a Pd3NbZr4(110) slab [P4/mmm] (thickness t = 4.8 Å) was studied in HSE06 hybrid DFT, where its theoretical band gap equals 0.00 eV.
Within r2SCAN meta-GGA, a Mo3V8(110) slab [C2/m] (thickness t = 7.9 Å) is found to have a work function of 4.07 eV.
A neutral vacancy on the S sublattice (V_S) (site 2 of 3) in Sn3TiS7Se [R3m] (24-atom host supercell) was studied in r2SCAN meta-GGA, where its theoretical gap between filled and empty levels equals 0.177 eV.
Ga2ZnCu2Se4S [Cm] was studied in r2SCAN meta-GGA, where its formation energy equals -0.64 eV/atom.